First-principles data

compound & method & length of the breaking C-C bond at the TS [Å] & modulus of the imaginary harmonic frequency of the transition structure on a rigid slab [1/cm] & net atomic Bader charges summed over the adsorbate in the transition state [e] & zero-point vibrational energy correction to the forward reaction barrier [eV] \\
\hline
reaction C2H4* → 2 CH2* on Si-terminated MnP-type RhSi(011) (axes b < a < c) & rev-vdW-DF2 & 2.08 & 401 & -0.85 & -0.08 \\